Simulation summary

1. ordered In₀.₅Al₀.₅As₀.₅Sb₀.₅ [No. 156], point defect V_In⁰ (next to 4 As), 36-atom cell: GGA-PBEsol (remark: doubtful) total magnetic moment per cell 0.484 μB, largest local magnetic moment (spin contribution) 0.056 μB
2. 4H-SnS2 [P63mc], Se substituting for S (site 1 of 2), 1 in 16: PBE+D3(BJ) unit-cell edge length a 3.676 angstrom, c 11.69 angstrom, mean dopant–neighbour distance over the 3 closest atoms 2.689 angstrom, relative change in mean atomic volume 1.008 %
3. ZrGeO4 [I41/a], (001) surface, 7.9 Å film: GGA-PBEsol electron affinity 3.60 eV
4. FeNiB₂ (010) surface [No. 11], 4.5 Å film: GGA-PBE (remark: doubtful) work function Φ 5.01 eV
5. Nb5W3Se8S8 [P1]: r2SCAN+D3(BJ)+SOC (remark: doubtful) D(E) averaged from about 0.4 eV below to about 0.4 eV above EF 0.433 states/eV per atom
6. ordered In₀.₅Al₀.₅P₀.₅As₀.₅ [No. 156], point defect Si_As, 1 in 9: PET-OMat-S (machine-learned potential) substitution energy E_sub 1.42 eV
7. Pb₃Ge₂Si [No. 156], point defect V_Pb⁰ (next to 4 Ge), 24-atom cell, from the pure elements: GGA-PBE formation energy E_f 0.71 eV
8. Pb₂SnTiO₆ [No. 99]: GGA-PBEsol unit-cell edge length a 3.993 angstrom, c 8.174 angstrom
9. PbCl2-type barium dichloride (001) surface, 4.7 Å film: HSE06@PBE IP 8.76 eV
10. MnS [R-3m], Fe substituting for Mn, 1 in 14: RPBE computed largest Eg near the Fermi energy 0.362 eV, computed energy of the lowest unoccupied state relative to the highest occupied state 0.000 eV
11. Si₂CGe [No. 156]: r2SCAN meta-GGA D(E) averaged from about 0.4 eV below to about 0.4 eV above EF 0.159 states/eV per atom
12. ordered Mg₀.₅Zn₀.₅O, (010) slab, about 11 Å thick ({10-10} on the underlying hexagonal axes), with Cu for the outermost Mg: PW91 work function Φ 6.10 eV